A (100)-oriented surface of tetragonal Au4Cu3 in I4/mmm (film thickness 7.3 Å) was studied in PET-OMat-S (machine-learned potential), where its surface energy equals 1.08 J/m^2.
The (11-20) surface of TaSnSe2 in P63/mmc (6.8 Å film) was studied in GGA-PBEsol, where its surface energy equals 0.96 J/m^2.
A slab model of the (11-20) surface of Ru2Co2NiAl5 (approximately 8 Å thick, indexed in the ordered unit cell, with Cu on the outermost Al sites) was studied in HISS, where its D(E) averaged from about 0.2 eV below to about 0.2 eV above E_F equals 0.231 states/eV per atom, its spin polarization ratio near the Fermi energy equals 16.33 % and its highest spin magnetic moment among all atomic sites equals 1.926 μB.
Within HSEsol, a (001)-oriented surface of orthorhombic NbRuP in Pnma (film thickness 14.3 Å) is found to have a calculated E_gap of 0.00 eV.
A neutral Au-site vacancy (site 2 of 2) in tetragonal MnPd12Au3 in P4/mmm (32-atom cell, chemical potentials of the pure elements) was studied in r²SCAN, where its energy of formation equals 1.51 eV.
Within GGA-PBEsol, Co3Cu4 in R3m is found to have a frequency of the lowest Γ-point optical mode (negative values denote imaginary frequencies) of 56.23 cm⁻¹.
Au incorporated on the Co sublattice in tetragonal Co2CuSi2 in P4/mbm (sublattice concentration 1/12) was studied in r2SCAN+rVV10, where its substitutional energy equals 2.62 eV.
Ir incorporated on the Li sublattice in layered LiNbO2 (with 5.56% iridium) was studied in HSE, where its calculated maximum bandgap in the neighbourhood of the Fermi energy equals 2.270 eV, its calculated HOMO-LUMO gap equals 2.270 eV, its net spin magnetisation per cell equals 2 μB and its highest spin magnetic moment among all atomic sites equals 1.465 μB.
Within r2SCAN+rVV10, Zn incorporated on the Ga sublattice (next to 1 Au and 2 Ga) in monoclinic Sc3Au2Ga4 in C2/m (sublattice concentration 1/16) is found to have a substitutional energy of 0.19 eV.
tetragonal CaTa2Ru3 in P4/mmm was studied in GGA-PBEsol, where its K_0 equals 153 GPa.
Within GGA-PBEsol, monoclinic Ca3MgO12 in C2 is found to have a ΔH_f of -1.45 eV atom⁻¹.
Mn incorporated on the vanadium sublattice (site 2 of 3) in monoclinic V2Se3 in Cm (sublattice concentration 1/12) was studied in r2SCAN+rVV10, where its net spin magnetisation per cell equals 26 μB and its highest spin magnetic moment among all atomic sites equals 4.334 μB.
Within r2SCAN+SOC, the (11-20) surface of CsZnInCl6 in P312 (9.7 Å film) (remark: doubtful: it includes the strain energy of another functional's geometry) is found to have a surface energy of 0.15 J/m^2.
Within mTASK, orthorhombic ordered AlP0.8Sb0.2 in Imm2 (remark: doubtful) is found to have an electron band mass of 0.31 m_0.
A (010)-oriented surface of monoclinic ordered Ga0.4Al0.6As in Cm (film thickness 6.0 Å) was studied in r²SCAN, where its CBM depth below vacuum equals 4.88 eV.
monoclinic Ta4MoWO12 in C2/m was studied in GGA-PBEsol (remark: doubtful), where its volume per atom equals 11.3 Å3/atom.
Ni incorporated on the Ir sublattice in rhombohedral Sr2IrGe in R3m (with 25% nickel) was studied in HSE, where its D(E) averaged from about 0.4 eV below to about 0.4 eV above E_F equals 0.654 states/eV per atom.
Ta13Nb3 in Amm2 was studied in revTPSS, where its D(E) averaged from about 0.4 eV below to about 0.4 eV above E_F equals 1.312 states/eV per atom.
Pb incorporated on the Sr sublattice in orthorhombic SrH2O2 in Pnma (sublattice concentration 1/8) was studied in GGA-PBEsol, where its substitutional energy equals 4.27 eV.
Within r²SCAN, a neutral Co-on-Mg antisite defect in cubic MgRhCoSi in F-43m (32 atoms per supercell) is found to have an average outward movement of the atoms coordinating the defect site of -0.055 angstrom and a maximum host-atom displacement of 0.083 angstrom.
Within TM, a (100)-oriented surface of tetragonal NbMoN in P4/nmm (film thickness 10.8 Å) is found to have a D(E) averaged from about 0.2 eV below to about 0.2 eV above E_F of 0.516 states/eV per atom.
Ga8TeSe5S2 in P3m1 was studied in HSE03, where its calculated maximum bandgap in the neighbourhood of the Fermi energy equals 1.084 eV and its calculated HOMO-LUMO gap equals 1.084 eV.
Within PET-MAD-S 1.6 (machine-learned potential), rhombohedral Pb4SnSe4Te in R-3m is found to have a K_0 of 45 GPa.
Within r²SCAN, a two-dimensional crystal of trigonal Mg2VI6 in P-31m (thickness 1 layer) is found to have a highest spin magnetic moment among all atomic sites of 2.656 μB.